1. gas-phase dissociative electron attachment e⁻ + Hguan → CH3CHNC(N(CH3)2)NHCH(CH3)2 + CH3⁻, parent molecule: N,N'-diisopropyl-N'',N''-dimethylguanidine: ωB97M-V//ωB97X-D3(BJ) (remark: not checked against measurements) thermochemical threshold energy at 0 K 3.19 eV
2. H⁺ fragment ion production via e⁻ + WHCl → WCl + H⁺ + 2e⁻ in the gas phase: ωB97M-V//ωB97X-D3(BJ) (remark: not checked against measurements) thermochemical threshold energy at 0 K 16.48 eV
3. the gas-phase ion-pair formation e⁻ + In(NCO)2 → In(NCO)⁺ + NCO⁻ + e⁻: B2GP-PLYP-D3(BJ)//ωB97X-D3(BJ) (remark: not checked against measurements) thermochemical threshold energy at 0 K 7.57 eV
4. the gas-phase dissociative electron attachment e⁻ + IrOCl4 → IrCl4⁻ + O: B2GP-PLYP-D3(BJ)//ωB97X-D3(BJ) (remark: not checked against measurements) thermochemical threshold energy at 0 K -1.21 eV
5. reaction N2H2(g) + e⁻ → NH⁺(g) + NH(g) + 2e⁻, parent molecule: diazene: PBE0-D3(BJ)//ωB97X-D3(BJ) (remark: a ground state's spin is unsure) thermochemical threshold energy at 0 K 18.77 eV
6. dissociative attachment of a free electron to IrF2Cl2 (gas phase, products IrFCl2⁻ and F): CCSD(T)//ωB97X-D3(BJ) (remark: not checked against measurements) thermochemical threshold energy at 0 K -0.05 eV
7. the gas-phase dissociative ionization e⁻ + ZrF4 → ZrF3 + F⁺ + 2 e⁻: CCSD(T)//ωB97X-D3(BJ) (remark: not checked against measurements) thermochemical threshold energy at 0 K 24.08 eV
8. gas-phase EI fragmentation ReOCl3 + e⁻ → [ReOCl2]⁺ + Cl + 2e⁻: PBE0-D3(BJ)//ωB97X-D3(BJ) (remark: not checked against measurements; a ground state's spin is unsure) thermochemical threshold energy at 0 K 12.17 eV
9. gas-phase EI fragmentation CoI(CO)3 + e⁻ → [Co(CO)3]⁺ + I + 2e⁻: r2SCAN-D4//ωB97X-D3(BJ) (remark: not checked against measurements; a ground state's spin is unsure) thermochemical threshold energy at 0 K 10.10 eV
10. dissociative electron attachment to gas-phase Ru(OH)2 producing Ru(OH)⁻ and OH: ωB97M-V//ωB97X-D3(BJ) (remark: not checked against measurements; a ground state's spin is unsure) thermochemical threshold energy at 0 K 3.03 eV
11. gas-phase dissociative electron attachment e⁻ + Hf(OMe)4(NCMe) → Hf(OMe)4⁻ + MeCN, NCMe: acetonitrile: r2SCAN-D4//ωB97X-D3(BJ) (remark: not checked against measurements) thermochemical threshold energy at 0 K 0.93 eV
12. gas-phase dissociative electron attachment e⁻ + AlMe2(OPh) → AlMe(OPh) + CH3⁻: B2GP-PLYP-D3(BJ)//ωB97X-D3(BJ) (remark: not checked against measurements) thermochemical threshold energy at 0 K 3.52 eV